Simulation summary

Q: What does r2SCAN+rVV10 give for pseudomorphic Ir on bare WC(0001), ending in W (1 monolayer)?
A: The vacuum level relative to the Fermi level is 4.30 eV, the min. distance, first deposited layer to substrate tungsten atoms is 2.63 Å, the Bader partial charge per atom in the first layer is -0.54 e, the magnitude of the Hirshfeld spin population N↑ − N↓ per atom in the top layer is 0.00 μB and the Ed − EF of the surface layer is -2.21 eV.

Task: estimate the PBE0-D3(BJ)//ωB97X-D3(BJ) result for the CoCl₂ + OH dissociation channel of the isolated CoCl₂(OH) molecule (remark: not checked against measurements).
Answer: bond dissociation energy at 0 K 1.95 eV

Task: estimate the B2GP-PLYP-D3(BJ)//ωB97X-D3(BJ) result for the gas-phase dissociative electron attachment e⁻ + SiMe(OH)2 → SiMe(OH) + OH⁻ (remark: not checked against measurements).
Answer: thermochemical threshold at 0 K 2.21 eV

Task: estimate the RPBE//rev-vdW-DF2 result for deposition of solid Mo from gaseous Mo(CO)₆ and H₂O₂ by Mo(CO)₆ + 3 H₂O₂ → Mo + 3 CO₂ + 3 CO + 3 H₂O, with all other species gaseous (remark: this method missed its lab check, putting depositions too far uphill).
Answer: E_elec(products) − E_elec(reactants) -8.03 eV, ΔG_rxn (200 °C, each gas at 1 bar) -11.33 eV, ΔG_rxn (300 °C, each gas at 1 bar) -11.97 eV and ΔG_rxn (400 °C, each gas at 1 bar) -12.61 eV

Q: What does rev-vdW-DF2//r2SCAN+rVV10 give for atomic Cl adsorbed on α-quartz SiO2(10-10) with 7.6 vicinal silanols per nm² (coverage 0.76 per nm²) (remark: the same calculation in r2SCAN+rVV10 missed its lab check)?
A: The adsorption energy, negative when adsorption is favourable is -0.52 eV and the adsorption energy using one-half the total energy of free Cl₂ as the zero is 0.89 eV.

Task: estimate the ωB97M-V//PBE0-D3(BJ) result for the gas-phase reaction W(NEtMe)5 → WH(NEtMe)4 + MeN=CHMe (remark: not checked against measurements).
Answer: 298 K reaction enthalpy 104.6 kJ mol⁻¹, ΔG (298 K, 1 bar) 44 kJ mol⁻¹, ΔG (500 K, 1 bar) 2 kJ mol⁻¹ and ΔG (700 K, 1 bar) -38 kJ mol⁻¹

Q: What does r2SCAN meta-GGA give for interstitial H in h-BN (P63/mmc) (at the measured lattice, charge +1) (remark: such values missed their lab check, which had only other elements)?
A: The initial-state B 1s core-level binding-energy shift relative to the perfect crystal, averaged over 3 atoms 2.0 Å from the defect center is 1.78 eV, the defect-induced change in the 1s binding energy of one boron atom 2.1 Å from the center of the defect (initial-state model, relative to the perfect crystal) is 0.80 eV and the defect-induced change in the 1s binding energy of one boron atom 3.2 Å from the center of the defect (initial-state model, relative to the perfect crystal) is 1.12 eV.

Task: estimate the scalar-relativistic ωB97M-V result for an isolated pair of neutral Ni and Br atoms (lowest electronic state found, relative to the separate atoms) (remark: not checked against measurements).
Answer: interaction energy ΔE_int at 2 Å -3.105 eV

Task: estimate the rev-vdW-DF2 result for the elementary step RuHCl(CO)₃* + H* → RuCl(CO)₃* + H₂* on Ru(0001) (remark: this method missed its lab check; a ligand is bound by another atom than usual; only an estimate, as no saddle converged).
Answer: activation barrier from reactants adsorbed at infinite separation 0.92 eV

Task: estimate the HSE06 on r2SCAN geometries result for an O atom (bonded to 2 In and 1 Ga; 3.31 Å from the defect) at an O vacancy holding one H (charge +1; as H on metal; the missing O was bonded to 2 Ga and 1 Zn; nearest metals Ga at 1.7 Å, Zn at 1.8 Å, Ga at 2.1 Å, Zn at 3.6 Å and In at 3.6 Å) in amorphous InGaZnO4 (cooled at 3 K/ps) (remark: such values missed their lab check; a learned potential made the glass; includes a lasting rearrangement of the glass).
Answer: ¹⁷O quadrupole coupling C_Q (eQV_zz/h) 3.69 MHz

Q: What does ωB97M-V/SMD//B3LYP-D4 with no outer waters give for C₅H₈NO₂⁻ in water (singlet; ligand, in any protonation state: L-prolinate)?
A: The partial charge on the most negative donor atom from intrinsic atomic orbital analysis is -0.79 e and the IAO partial charge of the most positively charged hydrogen atom is 0.290 e.

Task: estimate the ωB97M-V//ωB97X-D3(BJ) result for the gas-phase ion-pair dissociation e⁻ + SnCl₃(OCH₂CF₃) → SnCl₂(OCH₂CF₃)⁺ (rearranged) + Cl⁻ + e⁻ (remark: not checked against measurements).
Answer: thermochemical threshold at 0 K 8.12 eV